DFT-r2SCAN gives Sr2Eu2SnF10 in I4/mmm a mean atoms-in-molecules (AIM) basin volume for Sr of 16.4 Å3, a mean atoms-in-molecules (AIM) basin volume for Eu of 18.1 Å3, a mean atoms-in-molecules (AIM) basin volume for Sn of 19.8 Å3 and a mean atoms-in-molecules (AIM) basin volume for F of 15.4 Å3.